Simulation summary

DFT-r2SCAN run on 4H-SiC, Mg replacing Si next to vanadium replacing Si, 4H polytype, charge 0, Cs symmetry, atom: the defect's Mg, with 4 C as neighbours (remark: a nearby empty level may soften the modes too much) finished: single-atom spring constant k_max along the stiffest direction with all other atoms clamped = 13.5 eV/Å², middle eigenvalue of the on-site force-constant matrix with all other atoms held fixed = 10.7 eV/Å², on-site force constant along the softest direction (all other atoms fixed) = 9.72 eV/Å²
DFT-r2SCAN run on wurtzite GaN (P63mc), P on N's site next to interstitial N, charge +1, C1 symmetry, atom: the defect's N, with 4 Ga as neighbours finished: single-atom spring constant k_max along the stiffest direction with all other atoms clamped = 25.5 eV/Å², middle eigenvalue of the on-site force-constant matrix with all other atoms held fixed = 19.1 eV/Å², on-site force constant along the softest direction (all other atoms fixed) = 16.2 eV/Å²
DFT-r2SCAN run on zinc-blende GaAs, Si replacing As next to a Li interstitial, charge 0, C3v symmetry, atom: the defect's Li, with 1 Si, 3 As and 6 Ga as neighbours finished: single-atom spring constant k_max along the stiffest direction with all other atoms clamped = 3.66 eV/Å², middle eigenvalue of the on-site force-constant matrix with all other atoms held fixed = 3.34 eV/Å², on-site force constant along the softest direction (all other atoms fixed) = 3.30 eV/Å²
DFT-r2SCAN run on wurtzite ZnO (P63mc), Cu on Zn's site next to Na on Zn's site, charge 0, Cs symmetry, atom: the defect's Na, with 4 O as neighbours finished: single-atom spring constant k_max along the stiffest direction with all other atoms clamped = 6.89 eV/Å², middle eigenvalue of the on-site force-constant matrix with all other atoms held fixed = 6.60 eV/Å², on-site force constant along the softest direction (all other atoms fixed) = 5.97 eV/Å²